Q: What does scalar-relativistic r2SCAN give for an isolated neutral Mn–Rb atom pair (lowest-energy state found, μ > 0 for Rb(δ+) polarity)?
A: The dipole moment (3.25 Å apart) is 2.40 D and the dipole moment (3.5 Å apart) is 2.73 D.